Computed values

Calculations on F at the [1-10]-tilt Σ3 (111) symmetric grain boundary in bcc Mo (interstitial site, solute coverage 1.45 atoms/nm²) with r²SCAN + Landauer transport (remark: this method missed its lab check on pure metals' clean boundaries; may not be converged) yield a ΔRA relative to the clean boundary of 0.039 fΩ m², an ASR (area-specific resistance) of 0.824 fΩ m², an average electron reflection coefficient of 49.9 % and a Landauer conductance divided by cross-sectional area of 0.6058 ×10¹⁵ S/m².
Calculations on Mn solute at the fcc Cu Σ3 (111)[1-10] STGB (coherent twin) (substituted for Cu, areal solute concentration 1.51 atoms/nm²) with LDA + Landauer transport (remark: the same calculation in r2SCAN missed its lab check on pure metals' clean boundaries; the solute hardly binds there; the solute's site lies off the boundary plane; what a magnetic solute adds depends strongly on the functional; may not be converged) yield a ΔRA relative to the clean boundary of 0.0896 fΩ m², an ASR (area-specific resistance) of 0.115 fΩ m², an average electron reflection coefficient of 11.4 % and a Landauer conductance divided by cross-sectional area of 0.9894 ×10¹⁵ S/m².
With r²SCAN + Landauer transport, we obtain for the Σ7(321)[-111] symmetric tilt GB of CsCl-type NiAl with Cl replacing Al (segregant areal density 1.09 nm^-2) (remark: this method missed its lab check on pure metals' clean boundaries; may not be converged) a ΔRA relative to the clean boundary of 0.136 fΩ m², an ASR (area-specific resistance) of 0.875 fΩ m², an average electron reflection coefficient of 47.7 % and a Landauer conductance divided by cross-sectional area of 0.5455 ×10¹⁵ S/m².
With r²SCAN + Landauer transport, we obtain for Co at the Σ7 (21-30)[0001] symmetric tilt grain boundary in hcp Ru (substituted for Ru, areal solute concentration 3.28 atoms/nm²) (remark: this method missed its lab check on pure metals' clean boundaries; what a magnetic solute adds depends strongly on the functional; the functionals differ on the solute's moment; may not be converged) a ΔRA relative to the clean boundary of 0.039 fΩ m², an ASR (area-specific resistance) of 0.614 fΩ m², an average electron reflection coefficient of 47.4 % and a Landauer conductance divided by cross-sectional area of 0.7708 ×10¹⁵ S/m².